DFT results

crystal & symmetry & method & result \\
\hline
PtVS$_2$ & P6$_3$/mmc & DFT (r2SCAN) & vanadium electric field gradient (V$_{zz}$) -5.47 ×10²¹ V/m²; asymmetry parameter η of the V EFG tensor 0.00; magnitude of the V quadrupole coupling constant 6.87 MHz; highest zero-field quadrupole resonance frequency of the V nuclei 1.47 MHz; sulfur electric field gradient (V$_{zz}$) 3.58 ×10²¹ V/m²; asymmetry parameter η of the S EFG tensor 0.00 \\
CsLaZnSe$_3$ & Cmcm & r2SCAN+rVV10 & cesium electric field gradient (V$_{zz}$) 3.08 ×10²¹ V/m²; asymmetry parameter η of the Cs EFG tensor 0.92; magnitude of the Cs quadrupole coupling constant 0.255 MHz; highest zero-field quadrupole resonance frequency of the Cs nuclei 0.050 MHz; lanthanum electric field gradient (V$_{zz}$) 5.36 ×10²¹ V/m²; asymmetry parameter η of the La EFG tensor 0.13 \\
La$_4$Ir$_6$O$_{19}$ & I23 & DFT (r2SCAN) & lanthanum electric field gradient (V$_{zz}$) 9.65 ×10²¹ V/m²; asymmetry parameter η of the La EFG tensor 0.06; magnitude of the La quadrupole coupling constant 48.0 MHz; highest zero-field quadrupole resonance frequency of the La nuclei 10.3 MHz \\
ZnNiScO4 & C2/c & r2SCAN+U & zinc electric field gradient (V$_{zz}$) 0.94 ×10²¹ V/m²; asymmetry parameter η of the Zn EFG tensor 0.59; magnitude of the Zn quadrupole coupling constant 2.76 MHz; highest zero-field quadrupole resonance frequency of the Zn nuclei 0.782 MHz; nickel electric field gradient (V$_{zz}$) -3.57 ×10²¹ V/m²; asymmetry parameter η of the Ni EFG tensor 0.18 \\
YIr3Al2 & P6/mmm & DFT (r2SCAN) & yttrium electric field gradient (V$_{zz}$) 4.26 ×10²¹ V/m²; asymmetry parameter η of the Y EFG tensor 0.00; aluminum electric field gradient (V$_{zz}$) -3.00 ×10²¹ V/m²; asymmetry parameter η of the Al EFG tensor 0.00; magnitude of the Al quadrupole coupling constant 10.6 MHz; highest zero-field quadrupole resonance frequency of the Al nuclei 3.19 MHz \\
antiferroelectric PbZrO$_3$ & - & DFT (r2SCAN) & zirconium electric field gradient (V$_{zz}$) -2.87 ×10²¹ V/m²; asymmetry parameter η of the Zr EFG tensor 0.62; magnitude of the Zr quadrupole coupling constant 12.2 MHz; highest zero-field quadrupole resonance frequency of the Zr nuclei 3.44 MHz \\
Rh6Ir2Cu & C2/m & DFT (r2SCAN) & copper electric field gradient (V$_{zz}$) 0.53 ×10²¹ V/m²; asymmetry parameter η of the Cu EFG tensor 0.62; magnitude of the Cu quadrupole coupling constant 2.81 MHz; highest zero-field quadrupole resonance frequency of the Cu nuclei 1.49 MHz \\
Cu$_3$Ag & Cmcm & DFT (r2SCAN) & silver electric field gradient (V$_{zz}$) 1.25 ×10²¹ V/m²; asymmetry parameter η of the Ag EFG tensor 0.69 \\
Fr$_2$CuTaS$_4$ & Fddd & r2SCAN+rVV10 & tantalum electric field gradient (V$_{zz}$) -13.2 ×10²¹ V/m²; asymmetry parameter η of the Ta EFG tensor 0.46; magnitude of the Ta quadrupole coupling constant 1015 MHz; highest zero-field quadrupole resonance frequency of the Ta nuclei 213 MHz; sulfur electric field gradient (V$_{zz}$) 3.92 ×10²¹ V/m²; asymmetry parameter η of the S EFG tensor 0.37 \\
RbK2GdCr2O8 & C2, no. 5 & r2SCAN+U & chromium electric field gradient (V$_{zz}$) 6.83 ×10²¹ V/m²; asymmetry parameter η of the Cr EFG tensor 0.84; magnitude of the Cr quadrupole coupling constant 24.8 MHz; highest zero-field quadrupole resonance frequency of the Cr nuclei 13.8 MHz \\
WFe$_2$B$_4$ & Immm & DFT (r2SCAN) & tungsten electric field gradient (V$_{zz}$) 12.5 ×10²¹ V/m²; asymmetry parameter η of the W EFG tensor 0.27; iron electric field gradient (V$_{zz}$) -4.47 ×10²¹ V/m²; asymmetry parameter η of the Fe EFG tensor 0.83 \\
Sr$_4$N$_2$AtBr & R$\bar{3}$m & r2SCAN+rVV10 & bromine electric field gradient (V$_{zz}$) 5.33 ×10²¹ V/m²; asymmetry parameter η of the Br EFG tensor 0.00; magnitude of the Br quadrupole coupling constant 39.8 MHz; highest zero-field quadrupole resonance frequency of the Br nuclei 19.9 MHz \\
aragonite-type PrBO$_3$ & - & DFT (r2SCAN) & boron electric field gradient (V$_{zz}$) 2.73 ×10²¹ V/m²; asymmetry parameter η of the B EFG tensor 0.04; magnitude of the B quadrupole coupling constant 2.68 MHz; highest zero-field quadrupole resonance frequency of the B nuclei 1.34 MHz \\
GdGaF6 & R-3 & DFT (r2SCAN) & gadolinium electric field gradient (V$_{zz}$) -1.87 ×10²¹ V/m²; asymmetry parameter η of the Gd EFG tensor 0.00; magnitude of the Gd quadrupole coupling constant 57.5 MHz; highest zero-field quadrupole resonance frequency of the Gd nuclei 28.7 MHz; gallium electric field gradient (V$_{zz}$) -0.32 ×10²¹ V/m²; asymmetry parameter η of the Ga EFG tensor 0.00 \\
Ir$_2$Si & Pnma & DFT (r2SCAN) & silicon electric field gradient (V$_{zz}$) 1.89 ×10²¹ V/m²; asymmetry parameter η of the Si EFG tensor 0.40 \\
Sc12Cu5Sn & Immm & DFT (r2SCAN) & tin electric field gradient (V$_{zz}$) 5.94 ×10²¹ V/m²; asymmetry parameter η of the Sn EFG tensor 0.66 \\